Simulation summary

Crystal	Symmetry	Method	Remark	Γ-point LO phonon wavenumber [cm^-1]	lab value
wolframite-type MgWO4	P2/c	DFT (PBEsol)	the highest of several in any direction	904	-
2H-WSe2	-	revPBE	it relaxed far from the starting structure; the highest of several in any direction	296	-
monoclinic Ga2S3	-	RPBE	the highest of several in any direction	403	Ga2S3 (γ, F-43m): zone-centre LO phonon 10.8 THz, or 360 cm⁻¹ (298 K, infrared reflectivity)
beta-Bi2Mo2O9	-	DFT (LDA)	the highest of several in any direction	915	-